DFT results

| Crystal | System | Method | Remark | Result |
|---|---|---|---|---|
| amorphous oxide with a metal composition of In:Ga:Zn = 1:2:1 | Ga atom (bonded to 4 O; 3.49 Å from the defect) at an O vacancy holding two H (charge +2; as one H on metal and a hydroxyl; the missing O was bonded to 2 In, 1 Ga and 1 Zn; nearest metals Zn at 2.0 Å, Ga at 2.1 Å, In at 2.5 Å, In at 2.9 Å and Ga at 3.2 Å) | r2SCAN | such values missed their lab check; a learned potential made the glass | ⁷¹Ga quadrupole coupling constant (C_Q) 12.8 MHz; η (EFG) 0.75 |
| reduced-density amorphous InGaZnO4 (ρ = 5.53 g cm⁻³) | Ga atom (bonded to 4 O at 1.80 to 1.95 Å), pristine structure from quench run 1 | r2SCAN | such values missed their lab check; a learned potential made the glass | ⁷¹Ga quadrupole coupling constant (C_Q) 25.3 MHz; η (EFG) 0.62 |
| amorphous oxide with a metal composition of In:Ga:Zn = 2:1:1 | Ga atom (bonded to 4 O; 3.59 Å from the defect) at an O vacancy holding two H (charge 0; as two H on metals; the missing O was bonded to 3 In and 1 Zn; nearest metals In at 2.0 Å, In at 2.2 Å, In at 2.3 Å, Zn at 3.1 Å and Ga at 3.6 Å) | HSE06 on r2SCAN geometries | such values missed their lab check; a learned potential made the glass | ⁷¹Ga quadrupole coupling constant (C_Q) -8.8 MHz |
| amorphous oxide with a metal composition of In:Ga:Zn = 3:2:1 | Ga atom (bonded to 4 O; 3.72 Å from the defect) at an O vacancy (charge 0; the missing O was bonded to 2 In and 1 Ga; nearest metals In at 1.7 Å, In at 1.8 Å, Ga at 2.4 Å, In at 3.0 Å and Ga at 3.4 Å) | LAK on r2SCAN geometries | such values missed their lab check; a learned potential made the glass; the sign means little, as η is near 1 | ⁷¹Ga quadrupole coupling constant (C_Q) -12.2 MHz |
| amorphous oxide with a metal composition of In:Ga:Zn = 1:3:2 | Ga atom (bonded to 4 O; 3.44 Å from the defect) at interstitial H (charge -1; as a hydroxyl; nearest metals Ga at 2.5 Å, Zn at 2.5 Å, Ga at 2.6 Å, In at 3.0 Å and Zn at 3.4 Å) | LAK on r2SCAN geometries | such values missed their lab check; a learned potential made the glass; metals trap two of the electrons, and in HSE06 such forms are almost never as stable as charge +1 | ⁷¹Ga quadrupole coupling constant (C_Q) -12.9 MHz |
| glassy Ga2O3 | Ga atom (bonded to 4 O; 2.75 Å from the defect) at an O vacancy holding two H (charge +2; as one H on metal and a hydroxyl; the missing O was bonded to 3 Ga; nearest metals Ga at 1.8 Å, Ga at 1.8 Å, Ga at 2.6 Å, Ga at 3.1 Å and Ga at 3.5 Å) | HSE06 on r2SCAN geometries | such values missed their lab check; a learned potential made the glass | ⁷¹Ga quadrupole coupling constant (C_Q) -34.1 MHz |
| amorphous oxide of In and Ga in the atomic ratio 1:5 | Ga atom (bonded to 5 O at 1.85 to 2.06 Å), pristine structure from quench run 2 | HSE06 on r2SCAN geometries | such values missed their lab check; a learned potential made the glass | ⁷¹Ga quadrupole coupling constant (C_Q) -20.9 MHz |
| amorphous oxide of Ga and Zn in the atomic ratio 5:1 | Ga atom (bonded to 5 O at 1.83 to 2.07 Å), pristine structure from quench run 1 | r2SCAN with semicore states | such values missed their lab check; a learned potential made the glass | ⁷¹Ga quadrupole coupling constant (C_Q) -26.2 MHz |
| amorphous oxide of In and Ga in the atomic ratio 1:2 | Ga atom (bonded to 4 O; 3.99 Å from the defect) at an O vacancy (charge 0; the missing O was bonded to 2 In and 2 Ga; nearest metals Ga at 1.5 Å, In at 1.9 Å, In at 2.3 Å, Ga at 2.5 Å and Ga at 3.4 Å) | r2SCAN | such values missed their lab check; a learned potential made the glass | ⁷¹Ga quadrupole coupling constant (C_Q) 15.9 MHz; η (EFG) 0.48 |
| amorphous Ga-Zn oxide (Ga:Zn = 1:1) | Ga atom (with a share of the trapped electrons; neighbours O at 1.82, 1.92 and 1.96 Å; nearest metal Zn at 2.43 Å; 1.38 Å from the defect) at an O vacancy (charge 0; the missing O was bonded to 2 Ga and 1 Zn; nearest metals Ga at 1.4 Å, Zn at 1.8 Å, Ga at 2.1 Å, Ga at 3.3 Å and Zn at 3.3 Å) | HSE06 on r2SCAN geometries | such values missed their lab check; a learned potential made the glass | ⁷¹Ga quadrupole coupling constant (C_Q) -24.0 MHz; η (EFG) 0.49 |
| amorphous In-Ga-Zn oxide (In:Ga:Zn = 1:4:1) | Ga atom (bonded to 4 O at 1.83 to 1.96 Å), defect-free, quenched sample 2 | r2SCAN | such values missed their lab check; a learned potential made the glass | ⁷¹Ga quadrupole coupling constant (C_Q) 22.6 MHz; η (EFG) 0.21 |
| amorphous oxide of Ga and Zn in the atomic ratio 1:2 | Ga atom (bonded to 4 O; 3.95 Å from the defect) at interstitial H (charge +1; as a hydroxyl; nearest metals Ga at 2.4 Å, Zn at 2.5 Å, Zn at 2.5 Å, Zn at 2.6 Å and Zn at 2.8 Å) | r2SCAN | such values missed their lab check; a learned potential made the glass; includes a lasting rearrangement of the glass | ⁷¹Ga quadrupole coupling constant (C_Q) 25.2 MHz; η (EFG) 0.78 |
| amorphous oxide with a metal composition of In:Ga:Zn = 3:1:1 | Ga atom (bonded to 5 O; 3.82 Å from the defect) at an O vacancy holding two H (charge 0; as two H on metals; the missing O was bonded to 3 In; nearest metals In at 2.0 Å, In at 2.2 Å, In at 2.5 Å, Zn at 2.6 Å and In at 3.6 Å) | LAK on r2SCAN geometries | such values missed their lab check; a learned potential made the glass | ⁷¹Ga quadrupole coupling constant (C_Q) 17.5 MHz |
| amorphous In-Ga oxide (In:Ga = 1:1) | Ga atom (bonded to 4 O; 3.43 Å from the defect) at an O vacancy holding two H (charge 0; as two H on metals; the missing O was bonded to 1 In and 2 Ga; nearest metals Ga at 1.9 Å, Ga at 2.0 Å, In at 2.2 Å, In at 3.5 Å and Ga at 3.7 Å) | LAK on r2SCAN geometries | such values missed their lab check; a learned potential made the glass | ⁷¹Ga quadrupole coupling constant (C_Q) -14.5 MHz |
| amorphous oxide with a metal composition of In:Ga:Zn = 5:1:3 | Ga atom (bonded to 4 O; 3.77 Å from the defect) at interstitial H (charge -1; as a hydroxyl; nearest metals Zn at 2.5 Å, Zn at 2.6 Å, Zn at 2.6 Å, In at 2.9 Å and In at 2.9 Å) | HSE06 on r2SCAN geometries | such values missed their lab check; a learned potential made the glass; metals trap two of the electrons, and in HSE06 such forms are almost never as stable as charge +1; includes a lasting rearrangement of the glass | ⁷¹Ga quadrupole coupling constant (C_Q) -3.8 MHz |
| amorphous oxide with a metal composition of In:Ga:Zn = 1:1:2 | Ga atom (bonded to 4 O; 2.92 Å from the defect) at interstitial H (charge +1; as a hydroxyl; nearest metals Zn at 2.5 Å, Zn at 2.6 Å, In at 2.7 Å, In at 2.8 Å and Ga at 2.9 Å) | HSE06 on r2SCAN geometries | such values missed their lab check; a learned potential made the glass; includes a lasting rearrangement of the glass | ⁷¹Ga quadrupole coupling constant (C_Q) 19.5 MHz |